Calculated properties

When alpha-cristobalite silicon dioxide (1.5 GPa) is calculated with r2SCAN+rVV10, the softest optical mode frequency at q = 0 (negative if unstable) is 79.07 cm-1.
When orthorhombic SiSe2 (space group Ibam) is calculated with r2SCAN+D3(BJ), the orientationally averaged effective hole mass (harmonic average) is 1.302 m0.